First-principles data

When trigonal ZnMg₂SSe₂ in P3m1 is calculated with r2SCAN, the crystal density is 3.517 g/cm^3, the mean NN distance is 2.467 Å, the length of lattice vector a is 4.073 Å, the c-axis lattice parameter is 19.98 Å and the average Mg-site bond length (4 nearest neighbors) is 2.521 Å.

When tetragonal Ru₂ScGeP in I4mm is calculated with r2SCAN, the crystal density is 7.409 g/cm^3, the mean NN distance is 2.456 Å, the length of lattice vector a is 4.078 Å, the c-axis lattice parameter is 9.451 Å and the average Sc-site bond length (18 nearest neighbors) is 3.167 Å.

We ran PBEsol on monoclinic HgZn₂Pb₃Te₆ in C2/m and found that its crystal density is 8.349 g/cm^3, its mean NN distance is 2.928 Å, its length of lattice vector a is 18.86 Å, its unit cell dimension b is 4.303 Å, its c-axis lattice parameter is 8.670 Å and its β angle of the conventional unit cell is 103.6 deg.

We ran r2SCAN on orthorhombic TaGe in Pnma and found that its crystal density is 12.70 g/cm^3, its mean NN distance is 2.612 Å, its length of lattice vector a is 6.135 Å, its unit cell dimension b is 4.326 Å, its c-axis lattice parameter is 4.996 Å and its average Ta-site bond length (7 nearest neighbors) is 2.704 Å.